DFT results

PBE run on Nb2AsP (Pc), (010) surface, 14.5 Å film finished: mean distance to the nearest neighbour = 2.532 Å, distance between the film's outermost nuclei = 13.63 Å, shortest distance between two atoms = 2.399 Å